{"compound": "Ni_5 on clean MgO(100)", "system": "most stable configuration found, no reaction with the surface", "method": "rev-vdW-DF2", "remark": "the same calculation in r2SCAN+rVV10 missed its lab check; the program warned about an electronic state", "cohesive energy per atom of the adsorbed cluster, including its bonding to the surface, vs. free atoms (positive = bound) [eV]": 3.10}
{"compound": "cluster of 6 Rh atoms on α-cristobalite SiO2(101) terminated by 2.4 OSi(CH3)3 and 2.4 OH groups per square nanometer", "system": "most stable configuration found, no reaction with the surface", "method": "HSE06+D3(BJ)//r²SCAN+rVV10", "remark": "the same calculation in r2SCAN+rVV10 missed its lab check; may include a change of the surface itself; an atom lies within the surface", "cohesive energy per atom of the adsorbed cluster, including its bonding to the surface, vs. free atoms (positive = bound) [eV]": 2.69}
{"compound": "In_2 on clean GaN(10-10)", "system": "most stable configuration found, no reaction with the surface", "method": "HSE06+D3(BJ)//r²SCAN+rVV10", "remark": "the same calculation in r2SCAN+rVV10 missed its lab check", "cohesive energy per atom of the adsorbed cluster, including its bonding to the surface, vs. free atoms (positive = bound) [eV]": 2.37}
{"compound": "Bi5 cluster adsorbed on Si(111) with 1 ML H (H to top Si atom ratio of 1:1)", "system": "most stable configuration found, no reaction with the surface", "method": "r²SCAN+rVV10", "remark": "this method missed its lab check", "cohesive energy per atom of the adsorbed cluster, including its bonding to the surface, vs. free atoms (positive = bound) [eV]": 1.95, "fragmentation energy into adsorbed clusters of 3 and 2 atoms [eV]": 2.46}
{"compound": "cluster of 6 Ir atoms on a MoSe2 monolayer", "system": "most stable configuration found, no reaction with the surface", "method": "HSE06+D3(BJ)//r²SCAN+rVV10", "remark": "the same calculation in r2SCAN+rVV10 missed its lab check", "cohesive energy per atom of the adsorbed cluster, including its bonding to the surface, vs. free atoms (positive = bound) [eV]": 4.32}
{"compound": "Pt_6 on clean AlN(10-10)", "system": "most stable configuration found, no reaction with the surface", "method": "DFT-PBEsol", "remark": "the same calculation in r2SCAN+rVV10 missed its lab check; a larger cell may hold a lower, longer shape; the program warned about an electronic state", "cohesive energy per atom of the adsorbed cluster, including its bonding to the surface, vs. free atoms (positive = bound) [eV]": 5.45}
{"compound": "a 6-atom Pt cluster on bare β-Si3N4(0001)", "system": "lowest form found, unreacted with the surface", "method": "DFT-PBEsol", "remark": "the same calculation in r2SCAN+rVV10 missed its lab check; the program warned about an electronic state; the surface is metastable, as it has a lower form; the flat form isn't level", "cohesive energy per atom of the adsorbed cluster, including its bonding to the surface, vs. free atoms (positive = bound) [eV]": 5.97}
{"compound": "a 6-atom Ni cluster on bare monoclinic HfO2(-111)", "system": "lowest form found, unreacted with the surface", "method": "rev-vdW-DF2", "remark": "the same calculation in r2SCAN+rVV10 missed its lab check; the program warned about an electronic state", "cohesive energy per atom of the adsorbed cluster, including its bonding to the surface, vs. free atoms (positive = bound) [eV]": 3.46}